| Formula | Case | Method | Remark | Ru-C distance in the transition state (breaking bond) [Å] | Magnitude of the transition state's imaginary frequency (rigid slab) [cm-1] | Net Bader charge on the adsorbate in the transition state [e] | Zero-point correction to the forward barrier [eV] |
|---|---|---|---|---|---|---|---|
| the reaction Ru(CH2CHCH2)2(cod)* → Ru(CH2CHCH2)2* + cod* on Ru(0001) precovered with 7.5 NH per nm² | 1.59 nm² cell, cod: 1,5-cyclooctadiene | rev-vdW-DF2 | the layer has a lower arrangement that the search missed | 3.96 | 106 | -0.04 | -0.16 |